DFT results

Within r2SCAN, K3AlGa2O6 in C2/m is found to have a bulk elastic modulus of 130 GPa. Within PET-OMAD-S (machine-learned potential), AlZr2Au3 in P4/mmm is found to have a bulk elastic modulus of 133 GPa. Within PBEsol, Li2ThPbSe4 in P2/m is found to have a bulk elastic modulus of 39 GPa. Within PET-MAD-S 1.6 (machine-learned potential), BaAu2Si2 in I4/mmm is found to have a bulk elastic modulus of 79 GPa. V5Mo2 in I4/mmm was studied in PET-OMAD-S (machine-learned potential), where its bulk elastic modulus equals 191 GPa. Within PET-MAD-S 1.6 (machine-learned potential), ZrTiSi in P4/nmm is found to have a bulk elastic modulus of 112 GPa. NbSe2H in R3m was studied in rev-vdW-DF2, where its bulk elastic modulus equals 52 GPa. Within PBEsol, Fr2ZnF4 in I4/mmm is found to have a bulk elastic modulus of 29 GPa. IrPtGe in F-43m was studied in PET-OMat-S (machine-learned potential), where its bulk elastic modulus equals 199 GPa. Os2O5 in C2/m was studied in PBEsol, where its bulk elastic modulus equals 142 GPa. Ca2PdCuN2 in Pmmm was studied in PET-OMat-S (machine-learned potential), where its bulk elastic modulus equals 94 GPa. Within PBEsol, Ti4CN2 in I-4m2 is found to have a bulk elastic modulus of 241 GPa. Zn3PdCu4 in Im-3m was studied in HSE06, where its bulk elastic modulus equals 120 GPa. Within HSE06, RhPt5 in C2/m is found to have a bulk elastic modulus of 277 GPa. Within PBEsol, CaTe2 in I4/mcm is found to have a bulk elastic modulus of 41 GPa. LaRhGe in P-6m2 was studied in PBEsol, where its bulk elastic modulus equals 101 GPa.